We ran DFT-r2SCAN on monoclinic Fe$_{5}$Co in P2/m and found that its net magnetic moment μ is 2.51 μ_B/atom.
When La6InSb in P4/mmm is calculated with DFT-r2SCAN, the net magnetic moment μ is 0.13 μ_B/atom.
We ran DFT-r2SCAN on tetragonal Nb$_{2}$FeAu in P4/mmm and found that its net magnetic moment μ is 0.00 μ_B/atom.
We ran r2SCAN+rVV10 on monoclinic RbCu$_{2}$TcBr$_{8}$ in C2/m and found that its net magnetic moment μ is 0.00 μ_B/atom.
When rhombohedral Ti$_{2}$V$_{11}$ in R$\bar{3}$m is calculated with DFT-r2SCAN, the net magnetic moment μ is 0.13 μ_B/atom.
When tetragonal Cs$_{3}$MnF$_{6}$ in I4/mmm is calculated with r2SCAN+U, the net magnetic moment μ is 0.40 μ_B/atom.
When hexagonal Ca$_{3}$FeN$_{3}$ in P6$_{3}$/m is calculated with DFT-r2SCAN, the net magnetic moment μ is 0.00 μ_B/atom.
We ran DFT-r2SCAN on tetragonal Co$_{2}$Zn$_{2}$B in P4/mbm and found that its net magnetic moment μ is 0.00 μ_B/atom.